Calculated properties

crystal & space group & theory & volume [Å3/atom] \\
\hline
Pb3SnAu2Sr3 & Cm & SOGGA & 28.9 \\
Zr2Fe2CSi2 & C2/m & PBEsol & 13.3 \\